## ordered In0.1875Ga0.75Al0.0625 (No. 123)
r2SCAN results
E_form: 0.12 eV per atom